Simulation summary

[r²SCAN] Zn5CdGeO8 [Immm], lattice fixed to that of Zn5CdSnO8: energy at which optical absorption first reaches 10 per micrometre = 3.431 eV, reflectance R at λ = 589 nm = 13.98 %, refractive index at 589 nm = 2.194, k (589 nm) = 0.012, refractive index at 193 nm = 2.082, k (193 nm) = 0.653